## CoPt5 in Cmmm
r2SCAN results
volume-normalised absorption cross-section of a small spherical particle in water over 400–700 nm: 11 μm²/μm³
volume-normalised absorption cross-section of a small spherical particle in water over 700–1350 nm: 2.5 μm²/μm³

## Sr5In3 in I4/mcm
r2SCAN results
volume-normalised absorption cross-section of a small spherical particle in water over 400–700 nm: 39 μm²/μm³
volume-normalised absorption cross-section of a small spherical particle in water over 700–1350 nm: 7.8 μm²/μm³

## V3PtC in R-3m
r2SCAN results
volume-normalised absorption cross-section of a small spherical particle in water over 400–700 nm: 11 μm²/μm³
volume-normalised absorption cross-section of a small spherical particle in water over 700–1350 nm: 3.8 μm²/μm³

## AlF6Mg in Fm-3m
r2SCAN results
volume-normalised absorption cross-section of a small spherical particle in water over 400–700 nm: 2.4 μm²/μm³
volume-normalised absorption cross-section of a small spherical particle in water over 700–1350 nm: 12 μm²/μm³